DFT results

| Crystal | Space group | Case | Method | Remark | Mean electron mass [m_e] |
|---|---|---|---|---|---|
| alpha-AlAsO4 | - | - | DFT-PBEsol | - | 0.51 |
| Ag2GeMgS4 | Ama2 | - | mBJ | - | 0.32 |
| Ge2HfO8Zr | C2/m | +1.5% strain along [010], no Poisson relaxation | DFT-PBE | - | 0.32 |
| AlAsS2Se2 | P-4 | +1% uniaxial strain parallel to [110] | PBE+D3(BJ) | doubtful: the differences between the cells may be largely numerical noise or rounding | 0.74 |